First-principles data

Calculations on Pt8Fe2Ta in C2/m, No. 12 with r2SCAN yield a net magnetic moment μ of 0.7 μ_B/atom.
With r2SCAN, we obtain for Ca2RuSnN in P4/mmm a net magnetic moment μ of 0.0 μ_B/atom.
Calculations on Ni2GaO5B ludwigite with r²SCAN+U yield a net magnetic moment μ of 0.0 μ_B/atom.
Calculations on CrSrO3 in P21/m, No. 11 with r²SCAN+U yield a net magnetic moment μ of 0.0 μ_B/atom.
With r2SCAN, we obtain for Zr4CuSnC2 in P-6m2 a net magnetic moment μ of 0.0 μ_B/atom.
Calculations on Ga9Fe2La in P6/mmm, No. 191 with r2SCAN yield a net magnetic moment μ of 0.0 μ_B/atom.
With r2SCAN, we obtain for Pt14PdRu in P4/mmm, No. 123 a net magnetic moment μ of 0.0 μ_B/atom.
Calculations on Zn3CoTi4 in P4/mmm, No. 123 with r2SCAN yield a net magnetic moment μ of 0.0 μ_B/atom.
Calculations on Ga9Ir3Eu2 in Cmcm, No. 63 with r2SCAN yield a net magnetic moment μ of 0.0 μ_B/atom.
Calculations on Al3Mn2La in P6/mmm, No. 191 with r2SCAN yield a net magnetic moment μ of 1.2 μ_B/atom.
Calculations on (NH4)2Fe3(P2O7)2·2H2O in P21/c, No. 14 with r²SCAN+U+rVV10 yield a net magnetic moment μ of 0.0 μ_B/atom.
With r2SCAN, we obtain for Zn5Au3Ti in P63/mcm, No. 193 a net magnetic moment μ of 0.0 μ_B/atom.